First-principles data

Q: What does DFT-r2SCAN give for vacancy-mediated rhodium diffusion in NiAl (nickel monoaluminide) (Pm3̄m) (Ni-site substitutional–vacancy pair, vacancy also on the Ni site)?
A: The local magnetic moment on Rh in the transition state is 0.0 μ_B, the transition-state relaxation volume is 5.9 Å³ and the shortest Rh-Al interatomic distance at the saddle point is 2.31 angstrom.